{"formula": "Ca2Hf7O16", "sg": "R-3", "case": "Cl incorporated on the O sublattice (Cl_O), 18f site at (0.01, 0.29, 0.96), most favorable growth conditions for the defect", "xc": "r2SCAN with HSE06 band edges", "defect formation energy at the valence band maximum (q = +1) [eV]": -2.20, "defect formation energy at the valence band maximum (q = -1) [eV]": 6.72}